GGA-PBEsol gives BiAgBaTe3 [P21/m, #11] a transverse acoustic velocity v_T in polycrystalline form of 1.584 km/s and a Θ_D (elastic) of 163.2 K. GGA-PBEsol gives Mo2CaBaO8 [I-4, #82] a transverse acoustic velocity v_T in polycrystalline form of 2.418 km/s and a Θ_D (elastic) of 330.2 K. GGA-PBEsol predicts that Al5P4Sb [I-4, #82] has a transverse acoustic velocity v_T in polycrystalline form of 3.798 km/s and a Θ_D (elastic) of 449.9 K. GGA-PBEsol gives AlGaBP3 [P3m1, #156] a transverse acoustic velocity v_T in polycrystalline form of 4.330 km/s and a Θ_D (elastic) of 553.3 K. MACE-MPA-0 (machine-learned potential) predicts that ZrMn2B4 [Imm2] (remark: doubtful: it relaxed to a cell whose proportions differ from the given one's by over 8%) has a transverse acoustic velocity v_T in polycrystalline form of 4.726 km/s and a Θ_D (elastic) of 746.5 K. GGA-PBEsol gives Zr2Ti4CuAgN2 [I4/mmm] a transverse acoustic velocity v_T in polycrystalline form of 3.731 km/s and a Θ_D (elastic) of 505.4 K. PET-OMat-S+D3(BJ) (machine-learned potential) gives Li12Sb3As [Pm-3m, #221] a transverse acoustic velocity v_T in polycrystalline form of 2.998 km/s and a Θ_D (elastic) of 395.8 K. GGA-PBEsol gives SnC3Si6 [Cm, #8] a transverse acoustic velocity v_T in polycrystalline form of 4.698 km/s and a Θ_D (elastic) of 629.4 K. HSE gives Na3K2H5 [C2/m, #12] a transverse acoustic velocity v_T in polycrystalline form of 3.101 km/s and a Θ_D (elastic) of 392.9 K. GGA-PBEsol gives AlAgSO5 [C2/c, #15] a transverse acoustic velocity v_T in polycrystalline form of 2.740 km/s and a Θ_D (elastic) of 410.6 K. GGA-PBEsol gives In3RuFe2 [P4/mmm, #123] a transverse acoustic velocity v_T in polycrystalline form of 2.194 km/s and a Θ_D (elastic) of 292.3 K. r²SCAN gives NaAgHgSiSeTe3 [P1] a transverse acoustic velocity v_T in polycrystalline form of 1.231 km/s and a Θ_D (elastic) of 130.8 K.